Calculated properties

triclinic MnCr2Se4 (space group P-1), under biaxial strain of -3% in the (001) plane, other dimensions fixed
functional: HSE06
computed bandgap: 0.93 eV

α-Sr2VO4 (space group I4/mmm), +3% biaxial strain in the (001) plane, other dimensions held
functional: r2SCAN+SOC
net spin moment: 0.14 μB per atom

cubic Cu7Co (space group Fm-3m), cell parameters taken from Rh7Co
functional: PBEsol
remark: without LO-TO splitting
highest phonon wavenumber at q = 0 (without LO–TO splitting): 175 cm-1

cubic Mg3AuN (space group Pm-3m)
functional: TM
formation enthalpy: -0.56 eV/atom

Y2LaSi6 (space group P6/mmm)
functional: PBEsol
ρ(300 K): 29.4 μΩ cm

trigonal RbScSe2 (space group P-3m1)
functional: LDA
computed minimum direct band gap: 1.430 eV

tetragonal TaSn2 (space group I4/mcm)
functional: LDA
electronic DOS in a window of about ±0.4 eV centered on the Fermi energy: 0.581 states/eV per atom

Ge3S5Se (space group Cm), +3% biaxial strain in the (001) plane
functional: r2SCAN+rVV10
maximum distance from Se to its first-shell neighbors: 2.544 Å
(001) out-of-plane strain: -2.097 %